amorphous indium-zinc oxide (5:1 In:Zn), O atom (bonded to 3 In and 1 Zn; to 4 In without the defect; 2.80 Å from the defect) at an O vacancy (charge +2; the missing O was bonded to 1 In and 2 Zn; nearest metals In at 2.2 Å, Zn at 2.3 Å, Zn at 2.5 Å, In at 3.2 Å and In at 3.7 Å) by LAK on r2SCAN geometries (remark: such values missed their lab check; a learned potential made the glass; the sign means little, as η is near 1) → oxygen-17 quadrupolar coupling C_Q -2.93 MHz
rupture of the Si–N linkage of Si(OH)F₂–NHSiH₃ (a molecular model of silicon nitride) by H₃PO₄ and H₃O⁺ acting together in water, 3 further explicit waters, etchant at 1 mol/L, its parts already together, associative path by PBE0-D3(BJ)/SMD//B3LYP-D4 (remark: this method missed its lab check; no saddle was found, so a constrained structure stands in for it) → Gibbs free energy of TS3 (Si-N bond cleavage) relative to the separated reactants at 25 °C 20.7 kJ mol⁻¹
hydroxylated m-HfO₂(-111) with 2.3 terminal and 2.3 bridging OH groups per nm², reaction O-H* + O-Hf(OtBu)3* → (O)2Hf(OtBu)2* + tBuOH (later ligand exchange; following O-H* + Hf(OtBu)4 → O-Hf(OtBu)3* + tBuOH; the grafted Hf is bonded to two O of the surface), 1.31 nm² cell by r2SCAN+rVV10 (remark: not checked against measurements; may be largely strain; other bonds change too) → E_rxn to fully separated products 2.16 eV, energy of desorption of the gaseous product 0.91 eV
Te-doped 4H-SiC (P6₃mc, 1.56% of C sites substituted, 7.6×10²⁰ cm⁻³), periodic array of neutral dopants, site beside 4 Si (hexagonal), at the undoped r2SCAN lattice, site symmetry m, no spin-orbit coupling by TASK on r2SCAN geometries (remark: not checked against measurements; another form is close in energy, and other methods may prefer it) → shift of the lowest split CBM level upon doping -1.100 eV, CB-edge spectral weight in the lowest split level 13 %, dopant-induced shift of the second-lowest CBM sublevel -0.098 eV, Bloch spectral weight of the next-to-lowest level of the split CB edge 16 %, energy shift upon doping of the third-lowest level of the split conduction band minimum -0.013 eV, spectral weight of the third-lowest CBM-derived level 63 %
strontium titanium oxide SrTiO₃ in Pm-3m, cleavage fracture on (111) planes, cubic perovskite structure, a cut that shares one atomic plane's atoms between the two sides, with O outermost on one side and Sr and O on the other by PBEsol on rescaled r2SCAN geometries (remark: not checked against measurements; in r2SCAN the structure is unstable, or nearly so, even before it's strained; may depend on the slab's thickness) → ideal work of separation to form two surfaces relaxed with (1×1) periodicity 3.14 J m⁻²
aqueous-phase scission of the tungsten–oxygen bond in WO₂(OH)-OWO₂OH (a molecular model for WO₃) by the F⁻ ion, 4 further explicit waters, etchant at 1 mol/L, a path on which the metal first binds the new group by PBE0-D3(BJ)/SMD//B3LYP-D4 (remark: this method missed its lab check; includes the metal's uptake of water; the metal may hold too few waters; forms with a further bridge, which can be much lower, were left out) → G(reactant complex) − G(separated reactants) at 25 °C -43.9 kJ mol⁻¹, Gibbs free energy of the first transition state (W-F bond formation and H transfer) relative to the separated reactants at 25 °C -38.8 kJ mol⁻¹, G(first intermediate) − G(separated reactants) at 25 °C (intermediate with the bond intact and a new non-water group on the metal) -74.3 kJ mol⁻¹, TS2 free energy referenced to the free reactants (H-transfer step, T = 25 °C) -48.7 kJ mol⁻¹, relative Gibbs energy ΔG of INT2 (bond uncleaved, incoming non-water group bound to the metal, 25 °C, separated reactants as zero) -50.8 kJ mol⁻¹, Gibbs free energy of TS3 (W-O bond cleavage) relative to the separated reactants at 25 °C -39.2 kJ mol⁻¹
α-cristobalite SiO2(101) with 4.9 single silanols per nm², reaction O-H* + Si(OMe)4 + MeNH2 → O-Si(OMe)3* + MeOH + MeNH2 (first ligand exchange), 1.63 nm² cell by HSE06-D3(BJ)//r2SCAN+rVV10 with a ωB97M-V cluster correction (remark: not checked against measurements) → ΔE_coads, both molecules before reaction, negative if bound -1.86 eV, overall reaction energy ΔE (isolated reactants → isolated products) -0.81 eV, pre-desorption reaction energy E_rxn (vs. separated reactants) -2.22 eV, product desorption energy, both gaseous products 1.42 eV
SiO₂ on Si₀.₇₅Ge₀.₂₅(001) pseudomorphic to Si, Si dangling bond (backed by two Si and one Ge, a centre of the Pb family) (charge 0; spin moment 1 μB; 0.9 Å into the Si0.75Ge0.25 from the interface; nearest its centre are Si at 0.0 Å, Si at 2.3 Å and Si at 2.3 Å) in a stack by PBEsol on HSE06 geometries (remark: atoms' shifts narrowly missed their lab check; one small model of the interface; the alloy is an ordered stand-in) → defect-induced initial-state Si 2p binding-energy shift averaged over 3 atoms 3.7 Å from the defect center -0.01 eV, defect-induced initial-state Ge 2p CLS of a single atom at 3.8 Å from the centre of the defect 0.03 eV, defect-induced initial-state Si 2p binding-energy shift averaged over 2 atoms 3.9 Å from the defect center -0.01 eV, defect-induced initial-state O 1s CLS of a single atom at 4.0 Å from the centre of the defect -0.02 eV, defect-induced initial-state Si 2p CLS of a single atom at 4.1 Å from the centre of the defect -0.01 eV, defect-induced initial-state O 1s binding-energy shift averaged over 2 atoms 4.2 Å from the defect center -0.01 eV
P in Cmce, black-phosphorus-type structure, axes a < c < b, in tension along [001], other stresses relaxed by r2SCAN+rVV10 → minimum P–P distance at maximum stress among atoms that are neighbors in the unstrained crystal 2.19 angstrom, d_max(P–P) at peak stress over the neighbour pairs of the undeformed lattice 2.35 angstrom
NbB2 in P6/mmm, O migration by the interstitial mechanism, in the slowest direction, along [001] by PBEsol + harmonic transition-state theory on rescaled r2SCAN geometries and vibrations (remark: not checked against measurements; the real crystal is probably full of vacancies, unlike this ideal one; most of the impurity would be trapped at vacancies, so a measured diffusivity would be lower) → log₁₀[D(100 °C)/(m² s⁻¹)] -20.0, log₁₀[D(400 °C)/(m² s⁻¹)] -13.9, log₁₀[D(800 °C)/(m² s⁻¹)] -11.0, Arrhenius activation energy Ea of diffusion at 400 °C 1.02 eV, log10 of the diffusion pre-exponential factor D0 (m²/s) at 400 °C -6.2
α-Al2O3 in R-3c, Ga on Al's site next to a vacancy of O, charge +1, spin 1/2, about C1 symmetry, nucleus: O with 3 Al at 1.85 to 1.98 Å and 1 Ga at 2.03 Å, 2.03 Å from the atom with the most spin by HSE06 hybrid DFT (remark: this charge is never the stable one) → a_iso(¹⁷O) -23.2 MHz, anisotropic ¹⁷O hyperfine coupling constant b (A∥ = a + 2b) -7.54 MHz, ¹⁷O nuclear quadrupole coupling e²Qq/h 1.99 MHz, electric field gradient asymmetry parameter 0.57, spin-up minus spin-down electron count in the atom's Voronoi cell 0.048 electrons, l = 0 projected spin population in the atom's PAW sphere 0.003 electrons
amorphous multicomponent oxide with In, Ga and Zn cations in a mole ratio of 3:1:1, O atom (bonded to 2 In and 3 Zn; to 1 In and 3 Zn without the defect; 3.87 Å from the defect) at an O vacancy holding two H (charge +2; as one H on metal and a hydroxyl; the missing O was bonded to 1 In and 2 Ga; nearest metals Ga at 1.9 Å, Ga at 2.2 Å, In at 2.8 Å, In at 3.4 Å and In at 3.5 Å) by HSE06 on r2SCAN geometries (remark: such values missed their lab check; a learned potential made the glass) → oxygen-17 quadrupolar coupling C_Q 3.19 MHz
amorphous In-Ga-Zn oxide (In:Ga:Zn = 5:1:6), In atom (bonded to 7 O at 2.20 to 2.52 Å), defect-free, quenched sample 7 by r2SCAN meta-GGA (remark: such values missed their lab check, which had only other elements; a learned potential made the glass) → ¹¹⁵In C_Q 135 MHz, quadrupolar asymmetry parameter ηQ 0.82
bare Rh(111), O atom (bonded to C; O-C 1.18 Å; one of 4 alike) of intact adsorbed dicobalt hexacarbonyl tert-butylacetylene, coverage 1.01 per nm² by PBEsol ΔSCF on r2SCAN+rVV10 geometries (remark: its lab check passed, but had no case like this; partly dissociated, with a bond stretched by over 18%; at best metastable, as a reacted form is lower) → binding energy of the O 1s photoemission line (zero at the Fermi level, calibrated using one measured line) 530.99 eV
amorphous indium-zinc oxide (1:3 In:Zn), In atom (bonded to 5 O; 3.53 Å from the defect) at interstitial H (charge -1; as H on metal; nearest metals Zn at 1.6 Å, Zn at 1.7 Å, Zn at 2.7 Å, In at 2.9 Å and Zn at 3.2 Å) by r2SCAN meta-GGA (remark: such values missed their lab check, which had only other elements; a learned potential made the glass; usually not the lowest form at this charge; includes a lasting rearrangement of the glass) → ¹¹⁵In C_Q -117 MHz, quadrupolar asymmetry parameter ηQ 0.49
wurtzite GaN, scandium-fluorine pair (Sc_Ga–Fᵢ), net spin 0 μB at charge +1 and 1 μB at charge 0 by r2SCAN meta-GGA (remark: the same atoms are lower as another defect; one charge is never the lowest (negative U); one vibration describes it poorly; one charge would lose its carrier to a band; from an extrapolated curve; such values missed their lab check) → Huang–Rhys factor in charge state +1, starting from the geometry of charge state 0 45, Huang–Rhys factor in charge state 0, starting from the geometry of charge state +1 100
reaction AlH2(Me-amd)* → AlH(Me-amd)* + H* on Al-terminated NiAl(100), Me-amd: N,N'-dimethylacetamidinate by harmonic transition-state theory on r2SCAN+rVV10//rev-vdW-DF2 (remark: the same calculation in rev-vdW-DF2 missed its lab check on barriers) → log10 of the forward rate constant in s⁻¹ at 200 °C 6.9, log10 of the forward rate constant in s⁻¹ at 300 °C 8.1, log10 of the forward rate constant in s⁻¹ at 400 °C 8.9, log10 of the site-normalized backward rate constant in s⁻¹ at unit coverages, 300 °C 9.2, reactive sticking coefficient at 300 °C (log10) 0.0
layered hexagonal (held flat) AlN with Mg on 8.33% of the cation sites and Si on 8.33% of the cation sites, clamped to the wurtzite phase's (0001) plane at -3% biaxial strain, one quasi-random Al40Mg4Si4N48 cell by HSE06 on r2SCAN+rVV10 geometries (remark: not checked against measurements) → valence band maximum relative to that of the wurtzite film, aligned at the anions 1.03 eV, conduction band minimum relative to that of the wurtzite film, aligned at the anions 0.47 eV
OH-terminated m-ZrO₂(-111) (4.5 bridging OH nm⁻²), surface Zr atom (bonded to 6 O, and to N of the adsorbate; 1.6 Å below the adsorbate-free surface's top heavy atom) beside intact adsorbed NH3, coverage 0.75 per nm² by PBEsol ΔSCF on r2SCAN+rVV10 geometries (remark: its lab check passed, but had no case like this; its calibration, in a metal, may not carry over; a bond of the surface opens; less sure for a transition metal in a compound) → Zr 3d5/2 core-level binding energy (CLBE, from the surface's pre-adsorption vacuum level, aligned to one measured peak) 185.49 eV
diamond (C), silicon-vacancy pair (SiC–VC), net spin 1 μB at charge +1 and 2 μB at charge 0 by HISS → generalised configuration coordinate offset ΔQ between the +1 and 0 charge states 0.48 amu^½ Å, largest atomic displacement between the +1 and 0 charge states 0.07 angstrom
atomic Cl adsorbed on Si-terminated tetragonal MoSi2(112) precovered with 2.4 (CH3)3CN per nm², 1.65 nm² cell by rev-vdW-DF2 → net charge of the adsorbed species by Bader analysis -0.74 e, adsorbate-induced work function change 0.19 eV, ω_max of the adsorbate (harmonic) 253 1/cm
zirconium nitride ZrN in Fm-3m, substitutional antimony impurity at the zirconium site (SbZr) by optB86b-vdW on r2SCAN geometries (remark: not checked against measurements) → solution energy of Sb relative to bulk Sb and bulk Zr 6.95 eV
initially unpassivated silver (111) surface with fluorine adsorbed to an areal density of 13.9 atoms/nm², reaction HF(g) → F(surface) + 1/2 H2(g), 0.86 nm² cell by r2SCAN+rVV10 (remark: this method missed its lab check; a rebuilt layer, which a real surface needn't reach) → mean differential reaction energy over the range from zero to this coverage 0.26 eV
clean Si(001)-2×1, calculated in a cell of four dimers, neutral Pb atom on Si's site, 1.18 nm² cell by HSE06-D3(BJ)//r2SCAN+rVV10 (remark: r2SCAN+rVV10 missed its lab check) → segregation energy from layer 9 to layer 6, negative if favorable -0.03 eV
Re substituting for Ta in amorphous Ta₄₀W₃₅Si₂₅, mean over sites by RPBE on r2SCAN geometries (remark: not checked against measurements; a learned potential made the glass; only 2 sites gave a value; sites were chosen for an easy hop of the host's atom) → Eb(solute–V_Ta), neighbouring pair, positive for attraction -0.22 eV, migration barrier into a neighboring Ta vacancy 1.14 eV, vacancy-hop activation energy relative to Ta self-diffusion (migration barrier difference minus binding energy) 0.52 eV
an O vacancy with added H near the interface of amorphous ZrO2 on amorphous Al2O3, 0.1 Å into the amorphous Al2O3 from interface 1 by r2SCAN meta-GGA (remark: one site in one model; the defect moves or rebonds away from this site; a lower structure may be missing; the passivant doesn't stay bonded at the defect; includes a wider rearrangement of the stack; not checked against measurements) → passivation energy with respect to molecular H₂ for EF at midgap of amorphous ZrO₂ (exothermic < 0) -0.17 eV
amorphous indium-zinc oxide (2:1 In:Zn), 24 Zn atoms, defect-free, quenched sample 3 by r2SCAN meta-GGA (remark: not checked against measurements; a learned potential made the glass) → one-sigma scatter of initial-state 1s BE shifts among Zn atoms 0.32 eV, minimum initial-state ΔBE(Zn 1s) referenced to the average BE -0.47 eV, highest initial-state Zn 1s binding energy minus the mean for the same atoms 0.62 eV
glassy Al₃O₃N, reaction Al-N + NH3 → Al-NH2 + H-N of one molecule with one Al-N bond, at one 1.88 Å bond picked for a low transition state and for a low product, with the attacked Al bonded to 4 O and 1 N, and the leaving N to 4 Al at angles of 89°, 109° and 110° to the bond by PBE0-D3(BJ) on r2SCAN+rVV10 geometries (remark: a learned potential made the glass) → calculated Γ-point band gap of the cell before the molecule is introduced 5.47 eV, calculated cell bandgap at the Γ point with the molecule adjacent, prior to reaction 5.55 eV
dimer-reconstructed Si(100)-(2×1) surface with each dimer atom capped by one Cl, etch step (*Si)2(*SiCl)SnCl + Cl(g) → (*Si)2SnCl2 + *SiCl• (Cl• breaking the Sn-Si dimer bond, from the Sn side; Sn in place of the reacting Si atom), 1.18 nm² cell by rev-vdW-DF2//r2SCAN+rVV10 (remark: not checked against measurements; without the halogen atom's spin-orbit coupling) → pre-reaction adsorption energy, negative for a bound state -0.48 eV
a-InGaZnO₄ with 6.9 surface OH sites per nm², band of the bend of OH bonded to Ga (the higher in wavenumber of 2 such; one mode per cell) at the reacting site before the step O-H* + TiCl4 → O-TiCl3* + HCl, 1.2 nm² cell by rev-vdW-DF2 (remark: such values missed their lab check in r2SCAN+rVV10; one small patch, and a learned potential made the glass) → harmonic frequency ω 872 1/cm
Ru in P63/mmc, Be migration by the vacancy mechanism, on Ru's site, paired with a vacancy of Ru by r2SCAN meta-GGA (remark: not checked against measurements) → migration barrier in all three dimensions 1.63 eV, maximum saddle-point energy of the dopant-moving jumps, with the lowest dopant–vacancy pair as zero 0.67 eV, binding energy of the solute–vacancy pair (positive values mean binding) 0.17 eV
amorphous Ga-Zn oxide (Ga:Zn = 1:2), Zn atom (bonded to 3 O; to 4 O without the defect; 1.85 Å from the defect) at an O vacancy with one H 3.9 Å away (charge -1; as H on metal; the missing O was bonded to 1 Ga and 3 Zn; the metals nearest to the vacant site are Zn at 1.5 Å, Zn at 1.6 Å, Zn at 1.8 Å, Zn at 2.0 Å and Zn at 3.3 Å) by r2SCAN meta-GGA (remark: such values missed their lab check; a learned potential made the glass; metals trap two of the electrons, and in HSE06 such forms are almost never as stable as charge +1; the sign means little, as η is near 1) → ⁶⁷Zn quadrupolar coupling constant C_Q -19.9 MHz, quadrupolar asymmetry parameter ηQ 0.90